crystal  space group  system  functional  remark  result
amorphous In-Ga-O with In:Ga = 3:1  -  O atom (bonded to 3 In and 1 Ga; 3.97 Å from the defect) at interstitial H (charge +1; as a hydroxyl; nearest metals In at 2.7 Å, In at 2.7 Å, In at 2.8 Å, In at 2.9 Å and In at 3.0 Å)  r²SCAN  not checked against measurements; a learned potential made the glass; includes a lasting rearrangement of the glass; without the cell's charged background, about 0.2 eV higher per unit of positive charge; with the core hole its sign may differ  initial-state O 1s core-level binding energy shift relative to the O average in the defect-free film 0.24 eV; initial-state O 1s core-level binding energy shift relative to the same atom in the defect-free structure 0.04 eV
MgZnSe2  P-4m2  Fe on Mg's site, an ordered alloy, with the pure elements as reservoirs  r2SCAN+rVV10 with HSE06 band edges  not checked against measurements  E_form (E_F at midgap) 2.40 eV; stable charge state q at midgap E_F 0.00 e
amorphous-state HfF4  -  ligand transfer F* + SiBr4 → Br* + SiFBr3, which hands Br to a top Hf atom (originally bonded to 6 F), cell area 1.39 nm²  transition-state theory on r2SCAN+rVV10  this method missed its lab check on barriers; one site of one small amorphous model  base-10 logarithm of the forward rate per unoccupied site in s⁻¹, from the gas at 1 Torr, 150 °C -2.8; base-10 logarithm of the forward rate per unoccupied site in s⁻¹, from the gas at 1 Torr, 250 °C -2.3; base-10 logarithm of the forward rate per unoccupied site in s⁻¹, from the gas at 1 Torr, 350 °C -2.0; log10 of the first-order rate constant in s⁻¹ for reaction of the adsorbed reactant at 150 °C 2.5; log10 of the first-order rate constant in s⁻¹ for reaction of the adsorbed reactant at 250 °C 4.3; log10 of the first-order rate constant in s⁻¹ for reaction of the adsorbed reactant at 350 °C 5.5
amorphous In-Zn-O with In:Zn = 5:1  -  In atom (bonded to 5 O; 2.97 Å from the defect) at an O vacancy (charge +2; the missing O was bonded to 4 In; nearest metals In at 2.2 Å, In at 2.2 Å, In at 2.4 Å, In at 2.4 Å and In at 3.0 Å)  HSE06 on r2SCAN geometries  such values missed their lab check, which had only other elements; a learned potential made the glass  C_Q(¹¹⁵In) 183 MHz
hydrolytic scission of the Si–C bond of Si(OH)F2–CH3, a molecular model of low-k organosilicate glass, promoted by ethylenediamine (EDA) in water  -  3 additional explicit water molecules, 1 M etchant, associative mechanism  ωB97M-V/C-PCM//B3LYP-D4  this method missed its lab check  Gibbs free energy barrier at 25 °C (largest rise from the reactants or any preceding minimum) 150.2 kJ mol⁻¹; common logarithm of the transition-state theory (TST) rate per bond per second in 1 molar etchant at 25 °C -13.5
interphase-boundary diffusion of In along coincidence-matched Rh(111)/Al-terminated α-Al2O3(0001)  -  3:1 surface unit cells, twist angle 30°, in-plane strain in Al2O3 of -2.2% and -2.2%  r²SCAN  this method missed its lab check; an idealized interface; the cell's two interfaces act on each other across the thin layer  energy of In in the substitutional position above its ground-state configuration there 0.09 eV; energy of the In–vacancy pair on the Rh lattice sites above the In ground-state configuration there 0.00 eV
tetragonal ZrSiO4  I4_1/amd, No. 141  zirconium-site vacancy (V_Zr), net spin moment: 0 μB for charge 0, 1 μB for charge -1, metastable defect configuration for charge -1  HSE  one charge is never the lowest (negative U)  total mass-weighted distortion ΔQ (0/-1) 4.77 amu^½ Å; largest atom displacement on changing charge state, 0/-1 0.59 Å
(101)-oriented alpha-cristobalite SiO2 with 4.9 Q3 Si-OH surface sites per nm²  -  band of the rock of CH3 bonded to Si (mixed with the antisymmetric Si-C stretch of CH3 bonded to Si; the 2nd highest in wavenumber of 3 such; 2 modes per cell) at the reacting site before the step O-SiMe3* + Sn(NMe2)4 → O-Sn(NMe2)3* + SiMe3(NMe2) (earlier: SiMe3(NMe2) binds at O-H and loses NMe2 as HNMe2), simulation cell of 1.6 nm²  r2SCAN+rVV10  such values missed their lab check in r2SCAN+rVV10  ν̃_harm of the band's lowest-wavenumber component 758 cm^-1; highest harmonic frequency in the band 768 cm^-1